Formula & Space group & System & Method & Remark & Result \\
\hline
bilayer of α-In2Se3-type Ga2Te3 (fourfold side down) on α-In2Se3-type Ga2Te3 (fourfold side up) in AcBbA AbBcA stacking & - & stacking order: bottom → top, anions: uppercase & optB86b-vdW & not checked against measurements; rough, as the gap is nearly or fully closed; a layer's own planes slip at some shifts, so it may keep its form only by symmetry; sensitive to the choice of valence shells & stacking energy relative to AcBbA BcCaB 97.51 meV per unit cell; interlayer distance between facing atomic planes 4.212 Å \\
gas-phase reaction Hf(CH3O)3Cp + Si(OH)(CH3)(OSiH3)2 → Hf(OSi(CH3)(OSiH3)2)(CH3O)2Cp + CH3OH & - & second reactant: a molecular model of a silanol beside a methyl; surface modeled: a low-k organosilicate & transition-state theory with Eckart tunneling on ωB97M-V//ωB97X-D3(BJ) & not checked against measurements; overstated, as the saddle lies below the reactants & log10 of the ratio of reaction rate to collision rate at 100 °C in the high-pressure limit -2.5 \\
amorphous In-Zn-O with In:Zn = 1:2 & - & O atom (bonded to 2 In and 2 Zn at 1.93 to 2.35 Å), no defects, quench #4 & r²SCAN with semicore states & such values missed their lab check; a learned potential made the glass & C_Q(¹⁷O) 1.93 MHz \\
gas-phase ligand exchange Co(acac)2 + AlH(CH3)2 → CoH(acac) + Al(acac)(CH3)2 & - & acac: acetylacetonate & r²SCAN-D4//ωB97X-D3(BJ) & not checked against measurements & ΔH of reaction at 298 K -72.7 kJ/mol \\
polar o-Hf$_{0.5}$Zr$_{0.5}$O$_{2}$ with 12.5% of the cations replaced by Ho and 3.12% of the O sites left vacant as compensation & - & fully relaxed, single Hf$_{14}$Zr$_{14}$Ho$_{4}$O$_{62}$ SQS & DFT (r2SCAN) & not checked against measurements & bulk modulus (Voigt–Reuss–Hill average) 202 GPa; G$_{VRH}$ 89 GPa \\
ZnInGaO4 & R3m & Sr on Ga's site, ordered model, charge -1, no free-carrier scattering, 1e20 defects/cm³, averaged over directions & PBEsol (partly with r²SCAN force constants) + T-matrix and Boltzmann transport & the same calculation in r2SCAN missed its lab check on dopants that give free carriers; the defect's scattering is probably a little low; the real, disordered material conducts heat much less well & phonon heat conductivity at a temperature of 200 K 27.5 W m⁻¹ K⁻¹; phonon heat conductivity at a temperature of 400 K 12.9 W m⁻¹ K⁻¹; phonon heat conductivity at a temperature of 600 K 8.57 W m⁻¹ K⁻¹ \\
in-layer Cu interstitial defect in free-standing ML 1T-PtSe$_{2}$ & - & - & dielectric-dependent range-separated hybrid r²SCAN & - & most stable charge state for E$_{F}$ at midgap 0.00 e; upper end of the range of stable charges 1 e; most negative stable charge state -1 e \\
otherwise bare InN(10$\bar{1}$0) & - & reaction CH3* + H* → CH2* + H2(g) (elimination from an adsorbed fragment; the group's H leaves with the other site's H, and its C atom bonds to that site) at two bonded surface atoms (In-CH3 and N-H), surface cell area 1.61 nm² & r²SCAN+rVV10 & other bonds change too & zero-point energy difference between transition state and initial state -0.04 eV; ZPE(separated products) − ZPE(initial state) -0.27 eV \\
Si(100)-(2×1), with one OH and one H on each dimer, and every OH on the same side of the row & - & N atom (in C16H41HfN4; bonded to 2 C and Hf; one of 3 alike) of reacted Hf(NEt2)4 (turned into C16H41HfN4 (with H from the slab, on O)), coverage 0.42 per nm² & r²SCAN ΔSCF on r²SCAN+rVV10 geometries & not checked against measurements; the surface is metastable, as it has a lower form; other products may be lower & ΔBE N 1s vs. TDEAH(g), N bonded to 2 C and Hf -0.49 eV; initial-state part of the N 1s shift (relative to N bonded to 2 C and Hf in gaseous Hf(NEt2)4) 0.51 eV; final-state (screening) part of the N 1s shift (relative to N bonded to 2 C and Hf in gaseous Hf(NEt2)4) -1.00 eV \\
amorphous HfO2 on amorphous InGaZnO4 & - & O vacancy with added 2 H (charge +4; 5.3 Å into the amorphous HfO2 from the interface; nearest its centre are O at 2.0 Å, Hf at 2.2 Å and H at 2.3 Å) in a stack & PBEsol on HSE06 geometries & atoms' shifts narrowly missed their lab check; one small model of the interface; includes a wider rearrangement of the stack; the passivant doesn't stay bonded at the defect & O 1s ΔBE due to the defect (initial state, single atom, r = 3.8 Å from the defect centre) 0.77 eV; Hf 4f ΔBE due to the defect (initial state, single atom, r = 4.0 Å from the defect centre) 0.32 eV; O 1s ΔBE due to the defect (initial state, single atom, r = 4.3 Å from the defect centre) 0.52 eV; Hf 4f ΔBE due to the defect (initial state, single atom, r = 4.6 Å from the defect centre) 0.46 eV; O 1s ΔBE due to the defect (initial state, single atom, r = 4.7 Å from the defect centre) 0.65 eV; O 1s ΔBE due to the defect (initial state, single atom, r = 5.4 Å from the defect centre) 0.83 eV \\
the aqueous conversion of [Sn(NH3)(OH)(H2O)2]⁺ (distorted seesaw, singlet) to [Sn(NH3)(OH)(H2O)3]⁺ (square pyramidal, singlet) & - & balanced by liquid water & ωB97M-V/SMD//B3LYP-D4 with no outer waters & not checked against measurements & change in standard Gibbs free energy at 25 °C 16.3 kJ/mol \\
bare monoclinic ZrO2(-111) & - & S atom (in ClOS; bonded to O and Cl, and to O of the surface) of reacted SOCl2 (split into ClOS (on O and Zr) and Cl (on Zr)), coverage 0.75 per nm² & r²SCAN ΔSCF on r²SCAN+rVV10 geometries & not checked against measurements; other products may be lower & initial-state S 2p3/2 binding-energy shift referenced to S with one O and 2 Cl neighbors in gas-phase SOCl$_{2}$ 0.03 eV \\
diffusion of the Si vacancy along the coincidence interface of tetragonal MoSi2(110) with Ru(0001) & - & 7:19 surface unit cells, twist angle 4.2°, in-plane strain in Ru of 1.6% and 1.3% & DFT (r2SCAN) & this method missed its lab check; an idealized interface & energy of the defect at the boundary minus that of the same defect in bulk MoSi$_{2}$ -0.77 eV \\
ligand-exchange pathway from CuI + Al(C$_{2}$H$_{5}$)$_{3}$ to Cu(C$_{2}$H$_{5}$) + Al(C$_{2}$H$_{5}$)$_{2}$I in the gas phase & - & - & collision-limit rate theory on ωB97M-V//ωB97X-D3(BJ) & not checked against measurements; no saddle was found, and the real rate may be far lower; the pair may be trapped as a complex & common logarithm of an upper bound on the second-order rate coefficient in cm³ molecule⁻¹ s⁻¹ at 100 °C in the infinite-pressure limit -12.4; common logarithm of an upper bound on the second-order rate coefficient in cm³ molecule⁻¹ s⁻¹ at 200 °C in the infinite-pressure limit -11.6; common logarithm of an upper bound on the second-order rate coefficient in cm³ molecule⁻¹ s⁻¹ at 300 °C in the infinite-pressure limit -11.0; common logarithm of an upper bound on the second-order rate coefficient in cm³ molecule⁻¹ s⁻¹ at 400 °C in the infinite-pressure limit -10.7 \\
zinc-blende gallium phosphide & F$\bar{4}$3m, cubic & complex of a Ga monovacancy and a N-on-P substitution (V$_{\mathrm{Ga}}$–N$_{\mathrm{P}}$), charge -1, C3v symmetry, atom: the defect's N, with 3 Ga as neighbours & DFT (r2SCAN) & the cell may be too small & largest principal self-force constant with all other atoms frozen 18.8 eV/Å²; intermediate principal value of the onsite force-constant tensor Φ$_{ii}$ (all other atoms clamped) 18.8 eV/Å²; on-site force constant along the softest direction (all other atoms fixed) 3.90 eV/Å² \\
bare C54-TiSi2(001) & - & C atom (bonded to 3 H and N; one of 6 alike) of intact adsorbed ZrCp(NMe2)3, coverage 0.64 per nm² & r²SCAN ΔSCF on r²SCAN+rVV10 geometries & not checked against measurements; the thin slab distorts; the surface is metastable, as it has a lower form; at best metastable, as a reacted form is lower & C 1s XPS chemical shift vs. C bonded to 3 H and N in gas-phase CpZr[N(CH3)2]3 (adsorbate-free surface work function added) -1.12 eV; initial-state part of the C 1s shift (relative to C bonded to 3 H and N in gaseous ZrCp(NMe2)3, after adding the adsorbate-free surface's work function) 0.93 eV; final-state (screening) part of the C 1s shift (relative to C bonded to 3 H and N in gaseous ZrCp(NMe2)3, after adding the adsorbate-free surface's work function) -2.05 eV \\
the gas-phase dissociation WCl5(NEt2) → WCl4(NEt2) + Cl & - & - & B2GP-PLYP-D3(BJ)//ωB97X-D3(BJ) & not checked against measurements & 0 K bond dissociation energy 2.43 eV \\
anatase TiO$_{2}$ (101) surface without adsorbates & - & etch step *Ti + *OH + HBr(g) → *Ti-Br + H2O(g) (HBr turning OH into H2O; once the site has reacted with 1 HBr), 1.16 nm² supercell & HSE06-D3(BJ)//r²SCAN+rVV10 & not checked against measurements; includes a rearrangement after desorption & desorption energy E$_{des}$ of the volatile product 0.71 eV \\
bare RuAl(110) & - & ordered monolayer of the amine C18H39N (R-NH2 → RNH2*, R = octadecyl), 5.32 molecules per nm², 2 per cell & r²SCAN+rVV10 on rev-vdW-DF2 geometries & not checked against measurements; r2SCAN+rVV10's magnetism here may be an artefact & SAM formation energy per molecule vs the unfunctionalized surface and gas-phase precursor (negative if exothermic) -2.49 eV; bare-substrate work function 4.81 eV \\
Ta$_4$N$_3$ & I4/mmm, tetragonal & Ag atom occupying a N lattice site, vacancy-ordered rock-salt structure, lowest-energy inequivalent site & PBEsol on r²SCAN geometries & not checked against measurements & E$_{sol}$(Ag) vs. bulk Ag and N$_{2}$ 9.03 eV \\
initially bare Rh(111), after adsorbing 1.3 O per nm² & - & 0.75 nm² cell & r²SCAN+rVV10 & its electronic state is in doubt; r2SCAN+rVV10's magnetism here may be an artefact & mean Bader charge before modification of surface Rh bonded to 1 O of the added atoms -0.05 e; mean net atomic charge (Bader) after modification, surface Rh with 1 added O neighbors 0.21 e; ⟨d(Rh–Rh)⟩ of the intact back bonds before modification for surface Rh bonded to 1 of the added O atoms 2.668 Å; mean d(Rh–Rh) of intact back bonds, post-modification, surface Rh with 1 added O 2.707 Å \\
the reaction Ir(CH2CHCH2)3* → Ir(CH2CHCH2)2(CH2CHCH)* + H* on Ir(211) precovered with 5.5 H per nm² & - & 1.82 nm² cell & r²SCAN+rVV10//rev-vdW-DF2 & the same calculation in rev-vdW-DF2 missed its lab check on clean surfaces' barriers; the barrier may be too high, as the path starts above the reactants' lowest state & energy barrier for the surface reaction from the adsorbed initial state 0.71 eV; ΔΔE_TS (covered − clean, each vs. gas phase) 2.41 eV \\
gas-phase H/Cl exchange between tungstenocene dihydride and BCl$_{3}$, forming Cp2WHCl and BHCl$_{2}$ & - & - & transition-state theory with Eckart tunneling on PBE0-D3(BJ)//ωB97X-D3(BJ) & not checked against measurements & base-10 logarithm of the limiting high-pressure rate constant k$_{∞}$ in cm³ molecule⁻¹ s⁻¹ at 100 °C -21.6; base-10 logarithm of the limiting high-pressure rate constant k$_{∞}$ in cm³ molecule⁻¹ s⁻¹ at 200 °C -20.3; base-10 logarithm of the limiting high-pressure rate constant k$_{∞}$ in cm³ molecule⁻¹ s⁻¹ at 300 °C -19.4; base-10 logarithm of the limiting high-pressure rate constant k$_{∞}$ in cm³ molecule⁻¹ s⁻¹ at 400 °C -18.8 \\
pre-reactive complex for the protonolysis reaction BCl$_{3}$ + CH$_{3}$C(O)OH → BCl$_{2}$OC(CH$_{3}$)(O) + HCl in the gas phase & - & S = 0 & ωB97X-D3(BJ) & - & r_H–Cl (bond formed during the reaction) 2.04 Å; H-Cl Mayer bond order (bond formed by the reaction) 0.17 \\